Calculated properties

- rhombohedral AgCu₆ in R3̄, no. 148, neutral copper monovacancy, cell size N_atoms = 28: r2SCAN+SOC density of states within about 0.4 eV of the Fermi level 0.298 states/eV per atom
- tetragonal Ti₆NbMoCo₄ in I4/mmm, no. 139: DFT (r2SCAN) density of states within about 0.4 eV of the Fermi level 0.982 states/eV per atom, energy of mixing from Ti3MoCo2 and Ti3NbCo2 in the P4/mmm structure 16.88 meV/atom